DFT results

With r2SCAN + T-matrix and Boltzmann transport, we obtain for interstitial Na (Naᵢ) in 4H-silicon carbide (P6₃mc, No. 186) (4H, q = +1, n_def = 1×10²⁰ cm⁻³, without phonon-carrier scattering, isotropic average) (remark: this method missed its lab check on dopants that give free carriers; the defect's scattering is probably a little low) a thermal conductivity (lattice part, 200 K) of 564 W/m-K, a thermal conductivity (lattice part, 400 K) of 198 W/m-K and a thermal conductivity (lattice part, 600 K) of 123 W/m-K.
With PBEsol (partly with r2SCAN force constants) + T-matrix and Boltzmann transport, we obtain for interstitial H (Hᵢ) in diamond (carbon) (charge state q = 0, spin S = 1/2, defect density 1×10²⁰ cm⁻³) (remark: the same calculation in r2SCAN missed its lab check; leaves out scattering by the defect's spin or reorientation; from a small supercell, whose images affect the defect strongly) a thermal conductivity (lattice part, 200 K) of 2630 W/m-K, a thermal conductivity (lattice part, 400 K) of 858 W/m-K and a thermal conductivity (lattice part, 600 K) of 609 W/m-K.